Calculated properties

- Rb2PtCl4 in P4/mmm: r²SCAN+rVV10 with independent particles and HSE06's gap high-frequency dielectric constant ε$_∞$ in the independent-particle approximation 2.93, Abbe number 34.9, spread of the absorption onset energy E$_{onset}$ between polarisations 0.42 eV, theoretical maximum solar cell efficiency for a film 500 nm thick 0.0 %, abs. coeff. (589 nm) 0.00 per μm
- L12 Pt3Ge in Pm-3m: DFT-r2SCAN density ρ 17.95 g/cm3, energy relative to competing phases 110 meV atom⁻¹, cohesive energy E$_c$ 5.42 eV/atom, Fermi-level density of states 0.35 per eV per atom